First-principles data

Calculations on tetragonal WRu in #131 with DFT-r2SCAN yield a mean atomic volume of 15 A^3/atom.
With DFT-r2SCAN, we obtain for tetragonal TaVTi4Ga2 in #139 ((001) plane strained biaxially by -1%) a mean atomic volume of 16 A^3/atom.
With r2SCAN+D3(BJ), we obtain for rhombohedral Cu2TeBr6 in #148 (uniaxial strain ε = -2.4% along [1-100]) a mean atomic volume of 28 A^3/atom.
Calculations on rhombohedral NaClF6 in #148 with DFT-HSE06 yield a theoretical direct band gap of 4.226 eV and a m_h* (harmonic average over directions) of 1.550 m_e.
Calculations on orthorhombic CaAlGaPo4 in #23 with HISS yield a theoretical direct band gap of 1.339 eV, a m_h* (harmonic average over directions) of 0.186 m_e, a Voigt–Reuss–Hill shear modulus of 11.60 GPa, an E_Hill of 30.43 GPa, a Hill-averaged Poisson ratio of 0.311 and a polycrystalline longitudinal sound velocity of 2.503 km/s.
With PET-OMat-S+D3(BJ) (machine-learned potential), we obtain for rhombohedral LiMgTeI in #160 a formation energy per atom of -1.1 eV per atom.
Calculations on tetragonal CaMgF4 in #88 with DFT-HSE06 yield a theoretical direct band gap of 9.371 eV.
Calculations on hexagonal IrB in #194 with SOGGA yield a near-Fermi-level density of states (DOS, window half-width ≈ 0.2 eV) of 0.141 states/eV per atom.
With LDA+U, we obtain for CdI2-type NiO2 (+1.5% [11-20]/[0001] shear strain) (remark: doubtful: it relaxed to a cell whose proportions differ from the given one's by over 8%; without LO-TO splitting) an ω_max(Γ) of 696 cm-1.
With BLYP, we obtain for tetragonal Rb2In2PbSn in #99 a mean atomic volume of 42 A^3/atom.
With GFN1-xTB (tight binding), we obtain for cubic TiPd7 in #225 ((001) plane strained biaxially by -1.5%) a mean atomic volume of 15 A^3/atom.
With LDA+SOC, we obtain for tetragonal TaNi3 a near-Fermi-level density of states (DOS, window half-width ≈ 0.2 eV) of 0.378 states/eV per atom and an average v_F of 4.327 10⁵ m/s.